Calculated properties

Lu5Sn3 [P63/mcm], cell and coordinates from the r²SCAN meta-GGA by GGA-PBEsol → Sharvin conductance per unit area through the (0001) plane 0.220 ×10¹⁵ S/m², Sharvin conductance per unit area through the (10-10) plane 0.182 ×10¹⁵ S/m², Sharvin conductance per unit area through the (11-20) plane 0.184 ×10¹⁵ S/m², Sharvin conductance per unit area through the (10-11) plane 0.210 ×10¹⁵ S/m²
α-germanium monoselenide [Pnma], O incorporated on the Se sublattice (O_Se) by DD-RSH-CAM (remark: a charge may not be stable) → transition level (0/-2) above Ev 1.28 eV, transition level (0/-2) below Ec 0.02 eV
clean Si(001)-2×1, band of the Si-Si stretch of SiH3 bonded to Si (one mode per cell) at the reacting site after the step Si2H6(g) → Si2H5* + H* (at neighbouring atoms of two dimers in one row (bare Si and bare Ge)), 2.4 nm² cell by GGA-PBEsol (remark: not checked against measurements; the product may have lower forms) → infrared band strength per cell for out-of-plane polarisation 1.7 km/mol
C11b MoSi2(110) / 4 atomic planes of hcp Ru(0001) / C11b MoSi2(110) junction, layers bottom-up, 1:3:1 surface cells, max. strain 2.4%, close-packed directions parallel by r2SCAN meta-GGA (remark: an idealized interface) → interlayer spacing (between the lower MoSi2 and the Ru) 2.18 Å, d_min(Si–Ru) between the lower MoSi2 and the Ru layer 2.35 angstrom, d_min(Mo–Ru) between the lower MoSi2 and the Ru layer 2.70 angstrom
ScF3(100), fivefold site, reaction Sc(CO)* + 3 F* → Sc vacancy + ScF3(CO)(g) at a top Sc atom (originally bonded to 5 F), surface area of 1.62 nm² per cell by HSE06-D3(BJ)//r2SCAN+rVV10 (remark: not checked against measurements; the vacancy's form may be peculiar to r2SCAN+rVV10) → energy change on desorption of the etch product 5.89 eV
missing O atom near the interface of amorphous HfO2 with amorphous In3GaZn2O8, 6.3 Å into the amorphous In3GaZn2O8 from interface 2, total charge +1, reaction: H in the O vacancy → the vacancy + H on a nearby anion by r2SCAN meta-GGA (remark: one path at one site in one model; the products have a lower arrangement; not checked against measurements) → reverse energy barrier 1.20 eV, EFS − EIS 0.11 eV
a-In-Zn-O (cation ratio In:Zn = 1:3), Zn atom (bonded to 5 O; 3.41 Å from the defect) at an O vacancy holding one H (charge -1; as H on metal; the missing O was bonded to 1 In and 3 Zn; nearest metals Zn at 1.5 Å, Zn at 1.7 Å, Zn at 1.8 Å, Zn at 2.6 Å and Zn at 2.9 Å) by r2SCAN meta-GGA (remark: such values missed their lab check; a learned potential made the glass; metals trap two of the electrons, and in HSE06 such forms are almost never as stable as charge +1) → C_Q (e²qQ/h) of ⁶⁷Zn 9.9 MHz, quadrupolar asymmetry parameter ηQ 0.74
W(110) with 3.5 Cl/nm² on the terrace, etch step *WCl + *Cl → WCl2(g) (the W is an adatom, and takes Cl from the terrace), surface area of 1.13 nm² per cell by r2SCAN+rVV10 (remark: not checked against measurements) → surface reaction energy before product desorption 0.01 eV
an isolated pair of neutral Ga atoms, lowest electronic state found, relative to the separate atoms by scalar-relativistic r2SCAN (remark: not checked against measurements) → interatomic potential at 2 Å -0.672 eV, interatomic potential at 2.2 Å -1.385 eV
gas-phase reaction Hf(MeCp)2Me(OMe) + HF → Hf(MeCp)MeF(OMe) + MeCpH by ωB97M(2)//PBE0-D3(BJ) (remark: not checked against measurements; the barrier from the reactants' complex may be much higher) → one-step barrier height in enthalpy at 298 K with respect to the free reactants 58.8 kJ/mol
SiH2Cl2 adsorption on clean P4_2/mnm TiO2(110), not dissociated, surface concentration 0.87E14 cm-2 by ωB97M-V//r2SCAN+rVV10 (remark: not checked against measurements; depends on the slab's thickness; at best metastable, as a reacted form is lower in r2SCAN+rVV10) → adsorbate binding energy Eb (more negative = stronger binding) -0.90 eV
Si dangling bond bonded to two C atoms and one N atom near the interface between nitrided SiO₂ and 4H-SiC(112̄0), 0.6 Å into the 4H-SiC from interface 2, total charge 0, reaction: Si-H + H′2 → Si-H′ + HH′ by HISS (remark: one path at one site in one model; the same calculation in HSE06 missed its lab check) → ETS − EIS 2.30 eV, reverse energy barrier 2.80 eV, EFS − EIS -0.49 eV
gas-phase dissociative electron attachment e⁻ + AlMe(OMe)2 → AlMe(OMe)⁻ + OCH3 by ωB97M-V//ωB97X-D3(BJ) (remark: not checked against measurements) → reaction threshold energy from thermochemistry at 0 K 3.80 eV
a-InGaZnO4 obtained at a quenching rate of 3 K ps⁻¹, In atom (bonded to 5 O; to 6 O without the defect; 2.58 Å from the defect) at an O vacancy holding one H (charge +1; as H on metal; the missing O was bonded to 2 In, 1 Ga and 1 Zn; nearest metals Ga at 1.6 Å, Zn at 2.0 Å, In at 2.2 Å, In at 2.6 Å and Zn at 3.3 Å) by r2SCAN meta-GGA (remark: not checked against measurements; a learned potential made the glass; without the cell's charged background, about 0.2 eV higher per unit of positive charge; with the core hole its sign may differ) → ΔEB(In 1s, initial state) with respect to the pristine-film In average 0.43 eV, In 1s binding energy shift in the initial-state approximation, relative to the same atom without the defect 0.27 eV
CH on Te's site in free-standing monolayer 2H-MoTe2 by HSE06 hybrid DFT → favoured charge state q for EF in the middle of the gap -1 e, stable charge state, max. 0.00 e, lowest stable charge state -1 e
H2S adsorbed on hydroxylated MgO(111), with 13.1 bridging OH per nm², not dissociated, surface concentration 1.09E14 cm-2 by rev-vdW-DF2//r2SCAN+rVV10 (remark: not checked against measurements) → adsorbate binding energy Eb (more negative = stronger binding) -0.31 eV